DFT results

formula & space group & case & functional & remark & E$_{form}$ [eV] \\
\hline
La$_{2}$Rh$_{3}$ZnSi$_{4}$ & P-4m2 & neutral Si-site vacancy (site 2 of 3), supercell size: 40 atoms, reference: pure elements & SevenNet-0 (machine-learned potential) & - & 1.95 \\
YTiIr2Al & I-4m2 & neutral Ir vacancy, 25-atom cell, from the pure elements & optB88-vdW & doubtful: it includes the strain energy of another functional's geometry & 3.01 \\
BaAu4In6 & P-6m2 & neutral H interstitial, 33-atom cell, from the pure elements & DFT-r2SCAN & - & 0.56 \\
Cd3Zn3S4Te2 & P3m1 & neutral Te-on-S antisite (site 2 of 4), 36-atom cell, from the pure elements & DFT-PBEsol & - & 0.92 \\
TiMnIrGe & F-43m & neutral Ir-site vacancy, supercell size: 32 atoms, reference: pure elements & DFT-PBEsol & - & 1.72 \\
Sc$_{2}$HfB$_{6}$ & P6/mmm & neutral C interstitial, supercell size: 27 atoms, reference: pure elements & DFT-HSE06 & doubtful: it includes the strain energy of another functional's geometry & 3.62 \\
Ti$_{2}$Cr$_{2}$C$_{3}$N & R-3m & neutral Ti-site vacancy, supercell size: 32 atoms, reference: pure elements & DFT-PBEsol & doubtful: the cells may be in different spin or electronic states, so their differences needn't come from the stated change & 5.15 \\
Y$_{3}$GeTe$_{2}$ & Immm & neutral Y-site vacancy (site 1 of 2), supercell size: 30 atoms, reference: pure elements & DFT-PBEsol & - & 2.79 \\
ScRhNiZn & F-43m & neutral Sc-on-Zn antisite, 32-atom cell, from the pure elements & DFT-PBEsol & - & -0.25 \\
TiMo2Si2C5 & P3m1 & neutral C vacancy (site 1 of 5), 40-atom cell, from the pure elements & DFT-PBEsol & - & 0.50 \\
Mn$_{2}$Cr$_{3}$FeO$_{8}$ & R-3m & neutral Mn-site vacancy, supercell size: 28 atoms, reference: pure elements & r2SCAN+rVV10 & - & 4.94 \\
GaAl$_{7}$As$_{4}$Sb$_{4}$ & R3 & neutral interstitial Al, supercell size: 32 atoms, reference: pure elements & MACE-MPA-0 (machine-learned potential) & - & 1.12 \\